Computed values

LiBaN(10-11) (No. 194) was studied in GGA-PBE, where its work function Φ equals 2.0 eV.

Within r2SCAN meta-GGA, Ba2Pt2SiP(001) (No. 4) is found to have a work function Φ of 2.9 eV.

The (102) surface of L10 PtZn (P4/mmm) was studied in GGA-PBE, where its work function Φ equals 4.6 eV.

The (102) surface of ThAuAs (Pnma) was studied in r2SCAN+rVV10, where its work function Φ equals 4.0 eV.

The (010) surface of Sr2Ru2Al (Cmce) was studied in r2SCAN meta-GGA, where its work function Φ equals 2.6 eV.

Within GGA-PBE, Cu2ZrGa(110) (No. 225) is found to have a work function Φ of 4.3 eV.

Within r2SCAN meta-GGA, the (0001) surface of Rb2Pt3CdTl4 (P6/mmm) is found to have a work function Φ of 1.4 eV.

Ni3Sb2Se2(103) (No. 12) (spin-unpolarized) was studied in r2SCAN meta-GGA, where its work function Φ equals 5.0 eV.

Within r2SCAN meta-GGA, Ba2Rh5B4(115) (No. 70) is found to have a work function Φ of 2.5 eV.

Within GGA-PBE, Pa3Si(211) (No. 221) is found to have a work function Φ of 3.3 eV.

K2Zr11NbTe8(010) (No. 51) was studied in r2SCAN meta-GGA, where its work function Φ equals 1.0 eV.

tungsten diarsenide(20-1) (No. 12) was studied in r2SCAN+rVV10, where its work function Φ equals 5.1 eV.

Within GGA-PBE, the (112) surface of CsNi2S2 (I4/mmm) is found to have a work function Φ of 3.3 eV.

Within GGA-PBE, NbRh2(100) (No. 62) is found to have a work function Φ of 4.1 eV.

Within r2SCAN meta-GGA, the (110) surface of Mg3Pd2Au2 (I4/mmm) is found to have a work function Φ of 4.2 eV.

Within r2SCAN meta-GGA, the (010) surface of Zr3Ni (Cmcm) (no spin) is found to have a work function Φ of 4.0 eV.

Within r2SCAN meta-GGA, the (110) surface of NiSi2 (Pnnm) (no spin) is found to have a work function Φ of 4.7 eV. Measurements on NiSi2 (Fm-3m) find a work function of 5.03 eV.

Within GGA-PBE, LaTh2(10-11) (No. 191) is found to have a work function Φ of 3.2 eV.

Within r2SCAN+rVV10, the (0001) surface of Au3In2 (P-3m1) is found to have a work function Φ of 4.3 eV.

Within GGA-PBE, the (11-20) surface of V8Pt (P-3m1) is found to have a work function Φ of 4.7 eV.

Within r2SCAN meta-GGA, SrGa4(112) (No. 139) is found to have a work function Φ of 3.8 eV.

Ca2NiPd(111) (No. 225) was studied in r2SCAN+rVV10, where its work function Φ equals 3.0 eV.

AlB2-type scandium diboride(10-11) was studied in GGA-PBE, where its work function Φ equals 3.7 eV. When ScB2 (P6/mmm) is measured, the work function is 2.9 eV (Richardson constant 4.6 A/cm2K2).

The (211) surface of A15 Mo3Si (Pm-3n) was studied in r2SCAN meta-GGA, where its work function Φ equals 4.2 eV.